Simulation summary

Crystal	Symmetry	System	Theory	Result
InAl<sub>4</sub>N<sub>5</sub>	P2<sub>1</sub>	(001) face	r²SCAN	surface formation energy 2.2 J m⁻²
Ca<sub>2</sub>PtSi<sub>3</sub>	Fmmm	-	r²SCAN	magnetic moment per atom 0.0 Bohr magnetons per atom